Calculated properties

AgNiIn2 in #187
functional: DFT-PBEsol
compression modulus: 91 GPa

Ni2PdPtSi2 in P4mm, 1 + 1 superlattice
functional: DFT-PBEsol
atomic volume: 12 Å^3/atom

HfGeO4 in I41/a
functional: PBEsol0
theoretical Eg: 6.9 eV

Zr2Ti2Mn3Rh in #123, periodic 4/4 multilayer
functional: DFT (LDA)
remark: doubtful: the result may owe much to the strain of another method's geometry
largest atomic spin magnetic moment: 2.383 μB